Q: What does r²SCAN give for RaMn₂N₂ (No. 87)?
A: The largest site-resolved magnetic moment is 2.58 μB, the magnetization is 0.00 T, the magnitude of the spin polarisation P at the Fermi energy is 0.00 % and the energy gain of the FM state over the most stable alternative spin configuration is -283 meV per magnetic atom.

Q: What does HSE06 give for CsK2LiGe2Si2 (P212121)?
A: The calculated VBM–CBM gap is 1.96 eV.